Simulation summary

gaseous NiH(acac), name: (acetylacetonato)hydridonickel | ωB97X-D3(BJ) | distance from central Ni to ligand H: 1.535 Å | distance from central Ni to ligand O: 1.906 Å | hydrogen–nickel–oxygen angle: 122 ° | O–Ni–O angle: 97 °
gaseous NiHI⁺, doublet, rearranged, cation of: hydridoiodonickel | ωB97X-D3(BJ) | Ni-H internuclear distance: 3.081 Å | Ni-I internuclear distance: 2.484 Å | hydrogen–nickel–iodine angle: 31 °
gaseous NiHI, name: hydridoiodonickel | ωB97X-D3(BJ) | Ni-H internuclear distance: 1.512 Å | Ni-I internuclear distance: 2.426 Å | hydrogen–nickel–iodine angle: 148 °